Calculated properties

Be<sub>2</sub>Si<sub>2</sub>PAs<sub>3</sub> (space group C2, #5) by DFT-PBEsol -> lowest zone-center optical phonon frequency (negative if imaginary) 124.4 cm^-1
Ca<sub>3</sub>S<sub>2</sub>Te (space group P-3m1, #164), -1.5% biaxial strain in the (0001) plane by DFT (r2SCAN) -> a-axis length 4.121 Å, c-axis lattice parameter 10.44 Å, theoretical density 3.374 g/cm3, average nearest-neighbor distance 2.913 Å, shortest Te–X distance (X in the first shell) 3.095 Å, longest Te bond length in the first coordination shell 3.095 Å
ordered ScTe<sub>0.5</sub>S<sub>0.5</sub> (space group R3m, #160) by PET-MAD-S 1.6 (machine-learned potential) -> average volume per atom 21.2 Å³/atom
ordered PtS<sub>0.75</sub>Se<sub>1.25</sub> (space group P3m1, #156), +3% biaxial strain in the (0001) plane, other dimensions held by HSE12s -> calculated minimum direct band gap 0.923 eV
RhAsTe (space group P2<sub>1</sub>3, #198) by DFT (LDA) -> average volume per atom 19.0 Å³/atom
Ca<sub>4</sub>BiSeSI (space group I-4m2, #119) by DFT-PBEsol (remark: doubtful) -> hole effective mass (harmonic mean over directions) 0.369 m0
V4InAlC2 (space group P-6m2) by MACE-MPA-0 (machine-learned potential) -> lowest zone-center optical phonon frequency (negative if imaginary) 71.95 cm^-1
strontium pyrophosphate (space group C2/m, #12) by DFT-PBEsol -> ΔH<sub>f</sub> -2.81 eV per atom
TiNb<sub>2</sub>Mn (space group Immm, #71) by hybrid DFT (HSE06) (remark: without LO-TO splitting) -> ω<sub>max</sub>(Γ) 275 cm^-1
Ca<sub>6</sub>SnPbNF (space group F-43m, #216) by hybrid DFT (HSE06) -> ΔH<sub>f</sub> -1.30 eV per atom
Cd<sub>4</sub>ZnSeTe<sub>4</sub> (space group R3m, #160) by DFT-PBEsol (remark: doubtful: two programs disagree under PBEsol) -> lattice thermal conductivity in the c direction at room temperature 4.173 W m-1 K-1
BaHBrCl (space group Pm, #6), +0.5% biaxial strain in the (001) plane by DFT (r2SCAN) -> total energy per atom referenced to zero strain 0.193 meV atom⁻¹, mean biaxial stress (tension positive) 0.227 GPa
HfNb<sub>2</sub>Te<sub>6</sub> (space group P-31m, #162) by r2SCAN+D3(BJ) -> electronic density of states near the Fermi level (within about 0.2 eV) 0.597 states/eV per atom
CsLaO2 (space group R3m) by DFT (r2SCAN) -> electron band mass 0.56 m0
GaAl<sub>2</sub>As<sub>3</sub> (space group I-4m2, #119) by PBEsol on HSE06 bands with spin–orbit coupling -> hole mobility in the ab plane at room temperature 246.7 cm²/Vs, hole mobility parallel to c at room temperature 245.8 cm²/Vs, longitudinal hole mobility μ<sub>h</sub> (along the stress, T = 300 K) 245.8 cm²/Vs, 300 K mobility of holes averaged over directions perpendicular to the stress 246.7 cm²/Vs
LiAg4F5 (space group I4/m) by DFT (r2SCAN) (remark: doubtful) -> ε<sub>∞</sub> (isotropic average) 4.576, polarization-averaged long-wavelength refractive index 2.139
Al<sub>4</sub>PAsSb<sub>2</sub> (space group Cm, #8) by DFT-PBEsol -> average volume per atom 25.2 Å³/atom
Ca<sub>2</sub>Co<sub>3</sub>Au (space group R-3m, #166) by MACE-MPA-0 (machine-learned potential) -> average volume per atom 17.0 Å³/atom
ZrGeSb (space group P4/nmm, #129), +2% uniaxial strain along [001] by SevenNet-l3i5 (machine-learned potential) -> lowest zone-center optical phonon frequency (negative if imaginary) 52.82 cm^-1
Ba<sub>2</sub>SrCaS<sub>4</sub> (space group P2/m, #10), +2.25% uniaxial strain along [100], other dimensions held by hybrid DFT (HSE06) -> average nearest-neighbor distance 3.043 Å, shortest S–X distance (X in the first shell) 2.979 Å, longest S bond length in the first coordination shell 3.214 Å
FrAu2CuSe2 (space group C2/m) by DFT-PBEsol -> compression modulus 15 GPa
CdZn<sub>2</sub>Se<sub>3</sub> (space group P3m1, #156) by DFT (r2SCAN) (remark: doubtful) -> lattice thermal conductivity in the c direction at room temperature 4.492 W m-1 K-1
HfRu<sub>2</sub>B<sub>2</sub> (space group I4/mmm, #139) by r2SCAN+SOC -> calculated band gap 0.00 eV
rhombohedral potassium iodate by hybrid DFT (HSE06) -> lowest zone-center optical phonon frequency (negative if imaginary) 80.97 cm^-1
Zr<sub>3</sub>TaC (space group Pm-3m, #221) by LDA+SOC -> average volume per atom 17.9 Å³/atom
TiZr<sub>2</sub>N (space group Immm, #71) by hybrid DFT (HSE06) -> compression modulus 158 GPa
CaMgZn<sub>2</sub>Bi<sub>2</sub>N<sub>6</sub> (space group P1, #1) by r2SCANh+SOC -> calculated band gap 0.95 eV
Zr<sub>3</sub>Nb<sub>3</sub>Ir<sub>2</sub> (space group R32, #155) by OFR2 (remark: doubtful: it includes the strain energy of another functional's geometry) -> ΔH<sub>f</sub> -0.44 eV per atom
Ba<sub>2</sub>SiSe<sub>4</sub> (space group P2<sub>1</sub>/m, #11) by r2SCAN+D3(BJ)-ATM -> average volume per atom 30.2 Å³/atom
KRbAl<sub>2</sub>S<sub>4</sub> (space group Pm, #6) by DFT-PBEsol -> total (electronic + ionic) dielectric constant 9.3
CdHgZn<sub>5</sub>Se<sub>7</sub> (space group R3m, #160) by MACE-MPA-0+D3(BJ) (machine-learned potential) (remark: without LO-TO splitting) -> ω<sub>max</sub>(Γ) 233 cm^-1
Li<sub>2</sub>GaRhO<sub>4</sub> (space group P2/m, #10), on the lattice of Li2InRhO4 by hybrid DFT (HSE06) -> calculated minimum direct band gap 3.367 eV